Calculated properties

* zinc-blende InP (F$\bar{4}$3m, no. 216), V$_{\mathrm{P}}$–C$_{\mathrm{P}}$, charge +1, spin 1/2, about Cs symmetry, nucleus: In with 4 P at 2.55 to 2.59 Å, 4.11 Å from the atom with the most spin, mean of 2 alike: DFT-HSE06 (remark: this charge is never the stable one) atomic spin population (Voronoi partitioning) 0.009 electrons, site-projected net spin of s character (PAW sphere) 0.002 electrons, spin-up minus spin-down p occupation in the atom's PAW sphere 0.005 electrons, d contribution to the site's PAW-sphere spin magnetisation 0.002 electrons
* Nb in place of one Ir atom 0.8 Å below the Si-terminated IrSi(011) surface, axes b < a < c: BEEF-vdW on rescaled rev-vdW-DF2 geometries (remark: the same calculation in rev-vdW-DF2 missed its lab check on pure metals) substitution energy of Nb for Ir relative to bulk Nb and bulk Ir 1.04 eV, energy of the impurity at this site relative to the same kind of site 3.5 Å deep (negative means more stable here) 0.25 eV
* wurtzite AlN (P6$_3$mc, no. 186), Zr$_{\mathrm{Al}}$–Ge$_{\mathrm{Al}}$, charge -1, spin 1/2, about Cs symmetry, nucleus: Al with 4 N at 1.87 to 1.90 Å, 3.01 Å from the atom with the most spin, mean of 2 alike: DFT-HSE06 aluminum-27 nuclear quadrupole coupling eQV_zz/h -2.80 MHz, electric field gradient asymmetry parameter 0.76, atomic spin population (Voronoi partitioning) 0.028 electrons, site-projected net spin of s character (PAW sphere) 0.001 electrons, spin-up minus spin-down p occupation in the atom's PAW sphere 0.001 electrons, d contribution to the site's PAW-sphere spin magnetisation 0.005 electrons
* a-InZnO (In:Zn = 1:3), hydroxyl's O at interstitial H (charge +1): r2SCAN with half a core hole (remark: such values missed their lab check; a learned potential made the glass; some sites include a lasting rearrangement of the glass) O K-edge onset (σ = 0.25 Mb, 1 eV broadening, calibrated to expt. ZnO peak, avg. of 31 sites) 533.44 eV, O K-edge onset (σ = 0.25 Mb, 1 eV broadening, calibrated to expt. ZnO peak, min. of 31 sites) 532.76 eV, highest O K-edge XAS onset energy among 31 sites (at a cross section of 0.25 Mb, broadened by 1 eV, aligned to the experimental ZnO peak) 534.03 eV, 1σ dispersion in the onset position of the oxygen K absorption edge over 31 sites 0.36 eV, photon energy at which the O K-edge cross-section first reaches 0.25 Mb, averaged over the 6 sites bonded to 2 In and 1 Zn (1 eV broadening, calibrated to the measured ZnO peak) 533.16 eV, photon energy at which the O K-edge cross-section first reaches 0.25 Mb, averaged over the 4 sites bonded to 1 In and 1 Zn (1 eV broadening, calibrated to the measured ZnO peak) 532.98 eV
* bond-switch-generated a-SiO$_2$ of normal density, reaction Si-O + HCl → Si-Cl + H-O of one molecule with one Si-O bond, at one 1.63 Å bond picked for a low product, with the attacked Si bonded to 4 O, and the leaving O to 2 Si at an angle of 130° to the bond: rev-vdW-DF2 on r2SCAN+rVV10 geometries (remark: the same calculation in r2SCAN+rVV10 missed its lab check on reaction energies; the glass is a bond-switching model) energy of the product minus that of the free molecule plus the empty glass 0.00 eV
* HfO2 (Pca21), Si on Hf's site next to interstitial H, charge 0, spin 1/2, about C1 symmetry, nucleus: Si with 3 O at 1.64 to 1.66 Å and 1 H at 1.88 Å, part of the defect and with the most spin: PBEsol on HSE06 geometries (remark: this charge is never the stable one; the electron may be partly the host's own) atomic spin population (Voronoi partitioning) 0.364 electrons
* adsorbate-free Ru(0001), C atom (bonded to 3 H and N; one of 4 alike) of intact adsorbed Zr(NEtMe)4, coverage 0.63 per nm²: r2SCAN ΔSCF on r2SCAN+rVV10 geometries (remark: its lab check passed, but had no case like this) C 1s core-level binding energy (CLBE, Fermi-level reference, aligned to one measured peak) 285.38 eV
* zinc-blende GaAs (F-43m), B on Ga's site next to a vacancy of As, charge +3, atom: As with 1 B at 2.05 Å and 3 Ga at 2.52 to 2.53 Å, 2.1 Å from the defect: r2SCAN ΔSCF (remark: such values missed their lab check; one k-point can split like atoms by about 0.3 eV) As 3d XPS chemical shift relative to the defect-free host 0.93 eV, initial-state term of ΔE$_B$(As 3d) (defective minus perfect crystal) 0.93 eV, screening contribution to the As 3d binding-energy shift with respect to the pristine crystal 0.00 eV
* amorphous Ga2O3, O atom (bonded to 3 Ga; 2.82 Å from the defect) at interstitial H (charge -1; as H on metal; nearest metals Ga at 1.6 Å, Ga at 2.0 Å, Ga at 3.1 Å, Ga at 3.6 Å and Ga at 3.6 Å): DFT-r2SCAN (remark: such values missed their lab check; a learned potential made the glass; usually not the lowest form at this charge) C_Q(¹⁷O) 4.85 MHz, quadrupolar asymmetry parameter η$_Q$ 0.19
* (2×1)-reconstructed Si$_{0.5}$Ge$_{0.5}$(100) surface with every dimer atom capped by a single Cl, recoil ejection of SiCl from the surface, kick along the outward normal to the group SiCl as a whole, which has 2 Si-Si and 1 Si-Ge bonds to the surface and whose Si lies 2.10 Å below the highest atom, 1.22 nm² cell at 0 K: r2SCAN molecular dynamics (remark: not checked against measurements) estimated outward kinetic energy of the ejected SiCl after a recoil of 8.721 eV 0.25 eV
* a-InZnO (In:Zn = 5:1), O atom (neighbours In at 2.14 Å (which has 6 O), In at 2.14 Å (5 O), Zn at 2.15 Å (5 O), In at 2.25 Å (6 O)), defect-free, quenched sample 6: DFT-r2SCAN (remark: not checked against measurements; a learned potential made the glass) initial-state ΔBE(O 1s) vs. the O mean in the defect-free film 0.06 eV
* the gas-phase ion-pair formation e⁻ + FeCpMe(CO)2 → FeCp(CO)2⁺ + CH3⁻ + e⁻: PBE0-D3(BJ)//ωB97X-D3(BJ) (remark: not checked against measurements) reaction threshold energy from thermochemistry at 0 K 8.76 eV
* amorphous phase of Ta$_3$N$_5$, reaction Ta-N + H2 → Ta-H + H-N of one molecule with one Ta-N bond, at one 2.18 Å bond picked as typical, with the attacked Ta bonded to 6 N, and the leaving N to 3 Ta at angles of 92° and 95° to the bond, in the product: r2SCAN+rVV10 (remark: a learned potential made the glass; other bonds change too; the attacked bond doesn't fully break) net atomic charge on the attacked Ta (Bader) 2.52 e, Bader charge of the leaving nitrogen -1.50 e, net atomic charge of the molecule's attacking H from Bader analysis -0.52 e, Bader charge on the transferred H atom 0.42 e
* one niobium atom incorporated in MnP-type RhSi at the rhodium lattice site 0.8 Å below the (011) surface terminated by silicon, axes b < a < c: rev-vdW-DF2 (remark: this method missed its lab check on pure metals) substitution energy of Nb for Rh relative to bulk Nb and bulk Rh 1.98 eV, energy of the impurity at this site relative to the same kind of site 3.3 Å deep (negative means more stable here) 0.32 eV
* adsorbate-free Cu(111), C atom (bonded to 3 H and Si; one of 3 alike) of intact adsorbed SiMe3(OH), coverage 1.14 per nm²: r2SCAN ΔSCF on r2SCAN+rVV10 geometries (remark: not checked against measurements; the hole is probably overscreened in this small cell) core-level C 1s binding-energy shift (relative to C bonded to 3 H and Si in gaseous SiMe3(OH), after adding the adsorbate-free surface's work function) -0.76 eV, final-state (screening) part of the C 1s shift (relative to C bonded to 3 H and Si in gaseous SiMe3(OH), after adding the adsorbate-free surface's work function) -1.84 eV
* rock salt GaN with Li on 4.17% of the cation sites and P on 4.17% of the cation sites, stress-free, one quasi-random Ga44Li2P2N48 cell: r2SCAN+rVV10 (remark: this method missed its lab check) energy above the wurtzite phase 818.6 meV per formula unit